Calculated properties

Crystal & Case & Functional & Wiberg bond order (WBO) of the titanium–nitrogen bond to the leaving group & IAO charge on the central Ti atom [e] & IAO charge q(N) of the leaving atom [e] \\
\hline
second transition state in the aqueous cleavage of the Ti-N bond of TiF3-NHTi(OH)3 (a cluster model of the oxidised surface of a nitride of Ti) by HO2⁻ (keeping its O-O bond) & 3 further explicit waters, etchant at 1 mol/L, a path on which the metal first binds the new group; at this point: H transfer & ωB97M-V/SMD//B3LYP-D4 & 0.42 & 1.56 & -0.95 \\